Formula, Case, Method, Remark, N-H bond length in the transition state (breaking bond) [Å], Modulus of the imaginary harmonic frequency of the transition structure on a rigid slab [cm-1], "Q_ads^TS (Bader, net) [e]", ZPE correction to the forward barrier [eV]
H–N bond scission in adsorbed NH to give adatoms on Mo(321) precovered with NH at 14.4 nm⁻², A = 1.11 nm², rev-vdW-DF2, "the layer rearranges into a higher form than its reference, and a lower one may exist; the search may have missed a lower arrangement of the layer", 1.44, 1347, -1.18, -0.14
decomposition of chemisorbed or physisorbed Hf(NH₃)F₃ to surface-bound Hf(NH₂)F₃ and H on Hf/N-terminated HfN(100), -, rev-vdW-DF2, "the barrier may be too low, as DFT didn't follow the whole path", 1.23, 887, -0.66, -0.12